First-principles data

Within r²SCAN, triclinic MgTiZn3 (P-1, no. 2) is found to have a volume of 16 Å³/atom.